Within PET-MAD-S 1.6 (machine-learned potential), a (101̄0) slab of scandium platinum copper germanide (Sc₃Pt₃CuGe₂) in P6̄2m (22.7 Å thick film) is found to have a γ_surf of 1.88 J/m².
Within vdW-DF3-opt1, a (010) slab of cesium tin zinc telluride (Cs₂SnZn₂Te₄) in C2/m (6.7 Å thick film) (remark: doubtful: it includes the strain energy of another functional's geometry) is found to have a γ_surf of 0.40 J/m².
Within PBEsol, a neutral In vacancy (next to 12 Cu and 4 In) in AgCu8In3 in P3m1 (36-atom cell, from the pure elements) is found to have an energy of formation of 1.21 eV.
P substituting for C in niobium zinc aluminum carbide (Nb₄ZnAlC₂) in P6̄m2 (1 out of 8) was studied in WC, where its average DOS within approximately ±0.4 eV of the Fermi level equals 0.488 states/eV per atom.
A neutral missing vanadium atom (next to 5 Al, 4 Co and 5 V) in V-Co-Al compound V₂CoAl in I4/mmm (calculated in a cell of 32 atoms) was studied in r2SCAN (remark: doubtful), where its total spin moment ms of the cell equals 8.755 μB.
Within TPSS, Ga substituting for Au in TaRuAu in I4mm (1 in 9) (remark: doubtful: it includes the strain energy of another functional's geometry) is found to have a substitution energy E_sub of -0.74 eV.
Within rVV10, a 2D sheet of Br₂ClIn in P1 (1 layer thick) is found to have an ionization potential of 7.49 eV.
Within r2SCAN+D3(BJ), Hf substituting for Ta (site 2 of 2) in calcium tantalum oxide (CaTa₄O₁₁) in P6₃22 (1 out of 8) is found to have a total spin moment ms of the cell of 1 μB and a largest local spin magnetic moment μ_spin of 0.406 μB.
CoAu5InSn in Pm was studied in PBEsol, where its a-axis length equals 5.044 angstrom, its b-axis lattice constant equals 4.600 angstrom, its c-axis length equals 5.970 angstrom, its D_calc equals 15.32 g/cc, its mean nearest-neighbor separation equals 2.797 angstrom and its mean bond length at the In site for 12-fold coordination equals 2.905 angstrom.
Within r2SCAN, Mo substituting for vanadium in A15 PdV₃ (8.33% Mo-doped) is found to have an average DOS within approximately ±0.4 eV of the Fermi level of 1.245 states/eV per atom.
Mg2MnI6 in P-31m was studied in rVV10, where its enthalpy of formation equals -1.18 eV per atom.
Within r2SCAN, neutral interstitial H in C₂N₅Zr₇ in P1̄ (calculated in a cell of 28 atoms) is found to have an average DOS within approximately ±0.4 eV of the Fermi level of 0.281 states/eV per atom.
Ta3V2Re6Si in Cmmm was studied in r2SCAN, where its average DOS within approximately ±0.4 eV of the Fermi level equals 0.392 states/eV per atom and its energy of mixing ΔE_mix (reference states: V₅Re₆Si and Ta₅Re₆Si, both in space group Cmmm) equals 37.75 meV per atom.
S substituting for Te in NiTe (nickel(II) telluride) in R3m (1 out of 15) was studied in r2SCAN, where its a-axis length equals 10.39 angstrom, its c-axis length equals 3.589 angstrom, its mean dopant-site bond length (CN = 5) equals 2.389 angstrom and its ΔV/V (per-atom volumes) equals -1.853 %.
The (100) surface of ScRuPtSn in I-4m2 (10.7 Å film) was studied in vdW-DF3-opt1, where its average DOS within approximately ±0.2 eV of the Fermi level equals 0.524 states/eV per atom.
Ge substituting for As (site 1 of 2) in Ga4As3Bi in C2 (1 in 18) was studied in LDA (remark: doubtful: it includes the strain energy of another functional's geometry), where its substitution energy E_sub equals 0.68 eV.